Computed values

| formula | space group | case | theory | WF [eV] | observed |
|---|---|---|---|---|---|
| Ag3In (100) surface | I4/mmm, no. 139 | film 4.2 angstroms in thickness | PBE+D4 | 4.2 | - |
| WC-type vanadium nitride (11-20) surface | - | film 6.9 angstroms in thickness | PBEsol | 4.2 | VN (Fm-3m): work function = 2.75 eV (thermionic emission) |
| MoW2Ta (001) surface | C2/c, no. 15 | film 9.0 angstroms in thickness | PBEsol | 4.7 | - |
| cobalt | - | (0001) film, about 14 Å thick, with palladium in place of the outermost cobalt | revPBE | 4.8 | - |